Simulation summary

H interstitial near Si$_{3}$N$_{4}$ on both polar faces of GaN, interface 2: Si$_{3}$N$_{4}$ on the (000-1) N-terminated face of GaN, site 4.9 Å into the GaN, bonded to 1 N at q = +1, to 3 Ga at q = -1 by HSE (remark: one site in one model; a metastable level; this method missed its lab check) → ε$_{vert}$(0→-1) − E$_{VBM}$(GaN) 3.09 eV, reorganisation energy released in charge state -1 after vertical charge transition from 0 1.08 eV, ε$_{vert}$(-1→0) − E$_{VBM}$(GaN) 1.12 eV, reorganisation energy released in charge state 0 after vertical charge transition from -1 0.88 eV, ΔQ (0/-1) 2.2 amu^½ Å
the aqueous oxidation of the Si-H bond of Si(OSiH3)3-H (a cluster model of silicon's native oxide) by H2SO5, 3 further explicit waters, etchant at 1 mol/L, its parts already together, multistep oxidation by ωB97M-V/C-PCM//B3LYP-D4 (remark: this method missed its lab check; the change with temperature is unreliable) → log10 of the reaction rate per bond in 1/s from the Eyring equation at 80 °C with the preassociated etchant complex at 1 M -8.8, log10 of the reaction rate per bond in 1/s from the Eyring equation at 130 °C with the preassociated etchant complex at 1 M -7.4
reaction Rh(CH2CHCHCH2)(Cp)* → Rh(Cp)* + CH2CHCHCH2* on Rh(111) precovered with 1.9 (Cp) per nm², slab area 1.57 × 10⁻¹⁴ cm² per cell by RPBE//rev-vdW-DF2 (remark: an adsorbate's ring lies on the surface, and has nearly left its metal; an adsorbed state may be short-lived; the barrier may be too high, as the path starts above the reactants' lowest state; DFT didn't follow the whole path; the reactant is unbound in this method, so this means little) → forward activation barrier from the adsorbed reactant 1.51 eV
O diffusion along the Σ3 (111)[1-10] symmetric tilt grain boundary in bcc Ta by r²SCAN (remark: this method missed its lab check) → E$_{seg}$ relative to the most stable bulk Ta site (negative = bound) -0.59 eV
monoclinic ZrO$_{2}$, Si dopant on a Zr site complexed with a Sr dopant on a Zr site, charge -1, spin 1/2, about C1 symmetry, nucleus: Si with 4 O at 1.62 to 1.69 Å, part of the defect, 3.07 Å from the atom with the most spin by r2SCAN on HSE06 geometries (remark: this charge is never the stable one) → spin density integrated over the atom's Voronoi cell -0.002 electrons
Si at the Σ13 (431)[-111] symmetric tilt grain boundary in fcc Cu, one solute atom per 0.98 nm² by RPBE (remark: only its sign in r2SCAN was checked against measurements) → Rice-Wang change in cleavage work per impurity atom (negative when embrittling), impurity left in place on cleavage 0.04 eV
bare zinc-blende ZnS(110), surface Zn atom (bonded to 3 S, and to O of the adsorbate; 0.3 Å below the adsorbate-free surface's top heavy atom) beside intact adsorbed MeOH, adsorbate coverage of 0.82 per nm² by HSE06 ΔSCF on r2SCAN+rVV10 geometries (remark: its lab check passed, but had no case like this) → Zn 2p3/2 core-level shift with respect to the substrate line -0.17 eV
rock-salt MgO, B dopant on a Mg site complexed with a Li dopant on a Mg site, most stable geometry for each charge state by HSEsol (remark: the supercell may bias an open shell's anisotropy; not checked against measurements) → (dE_f/dε_∥)_min over orientations, (001) biaxial strain, tension positive, q = -1, E$_{F}$ = E$_{VBM}$ -25 meV/%, maximum dE_f/dε over defect orientations for biaxial tensile strain in the (001) plane, q = -1, E$_{F}$ at the VBM 7 meV/%, lowest slope of formation energy vs. tensile strain among defect orientations, uniaxial stress along [110], charge -1, Fermi level at the valence band maximum -45 meV/%, upper limit over orientations of the formation energy vs. tensile strain slope, uniaxial stress along [110], charge -1, Fermi energy at the valence band edge 43 meV/%
low-cristobalite SiO$_{2}$(101) (single-silanol coverage: 4.9 nm⁻²), band of the antisymmetric C-H stretch of CH3 bonded to Si (6 modes per cell) at the reacting site before the step O-SiMe3* + SiCl4 → O-SiCl3* + SiMe3Cl (earlier: SiMe3(NMe2) binds at O-H and loses NMe2 as HNMe2), computational cell 1.6 nm² in area by HSE06-D3(BJ) (remark: such values missed their lab check in r2SCAN+rVV10) → intensity-weighted band centre (harmonic) 3123 cm⁻¹
a-In–Ga–Zn–O with cation ratio In:Ga:Zn = 2:3:1, O atom (bonded to 2 In and 2 Ga at 1.93 to 2.26 Å), quenched structure 5, no defects by LAK on r2SCAN geometries (remark: such values missed their lab check; a learned potential made the glass) → ¹⁷O C_Q 2.32 MHz
gaseous SePh2, name: diphenylselenium by ωB97M-V//ωB97X-D3(BJ) (remark: not checked against measurements) → vertical ionisation energy (VIE) 7.72 eV, adiabatic ionization energy 7.56 eV
OH-terminated amorphous Al$_{2}$O$_{3}$ (7.2 OH nm⁻²), C atom (bonded to 3 C and Hf; one of 2 alike) of intact adsorbed Hf(MeCp)2Me(OMe), adsorbate coverage of 0.45 per nm² by HSE06 ΔSCF on r2SCAN+rVV10 geometries (remark: not checked against measurements; one small patch, and a learned potential made the glass; the surface is metastable, as it has a lower form; a bond of the surface opens) → core-level C 1s binding-energy shift (relative to C bonded to 3 C and Hf in gaseous Hf(MeCp)2Me(OMe)) -0.42 eV
w-AlN, Be dopant on an Al site complexed with a Si dopant on an Al site, charge +1, spin 1/2, about Cs symmetry, nucleus: N with 4 Al at 1.89 Å, 2.89 Å from the atom with the most spin by HSE → net p-electron spin within the atom's projector augmented-wave sphere 0.033 electrons
SiH$_{4}$* + I* → SiH$_{3}$* + HI* on Si-terminated NbSi$_{2}$(10-12) with an I precoverage of 5.2 per nm², slab area 1.53 × 10⁻¹⁴ cm² per cell by RPBE//rev-vdW-DF2 (remark: the layer rearranges into a higher form than its reference, and a lower one may exist; the barrier may be too high, as the path starts above the reactants' lowest state) → transition-state energy relative to the separately adsorbed reactants 2.39 eV
RuAl(110) with 1.0 F per nm² on its terrace, etch step *RuF3 + *F → RuF4(g) (the Ru is an adatom, and takes F from the terrace), 1.00 nm² cell by r2SCAN+rVV10 (remark: not checked against measurements; a higher saddle may lie on the way; its electronic state is in doubt; r2SCAN+rVV10's magnetism here may be an artefact) → reverse barrier from the adsorbed products 0.16 eV
polar orthorhombic (Pca21) ZrO2 with Sc on 12.5% of the cation sites and compensating vacancies on 3.12% of the O sites, (111) film at 0% biaxial strain, one quasi-random Zr28Sc4O62 cell, single domain, axis 1 the long one and 3 along the polarization as counted from fluorite by DFT-LDA (remark: not checked against measurements; the polar phase is strongly distorted) → elastic tensor component C$_{44}$ 60 GPa, elastic tensor component C$_{55}$ 51 GPa, elastic tensor component C$_{66}$ 83 GPa